First-principles data

GLLB-SC gives CuPt-type GaInP2 (+1.5% uniaxial strain along [0001], other dimensions held) an electron effective mass of 0.10 m_0. In the lab, GaInP2 (partially ordered, R3m) shows an electron mass of 0.08 m_e (film, from linear shift of interface free-electron to acceptor line in GaAs/GaInP2 heterostructure, magneto-photoluminescence).

GGA-PBE predicts that SnGeO4 (Pmn21) has an electron effective mass of 0.17 m_0.